Simulation summary

1. InGaZnO₄ in a low-density amorphous state at 4.75 g/cm³, Ga atom (bonded to 4 O; 3.05 Å from the defect) at an O vacancy holding one H (charge +1; as H on metal; the missing O was bonded to 2 Ga and 1 Zn; nearest metals Zn at 2.0 Å, Ga at 2.5 Å, Ga at 3.3 Å, In at 3.6 Å and In at 3.7 Å): LAK on r2SCAN geometries (remark: such values missed their lab check; a learned potential made the glass; includes a lasting rearrangement of the glass) quadrupole coupling C_Q of ⁷¹Ga -9.6 MHz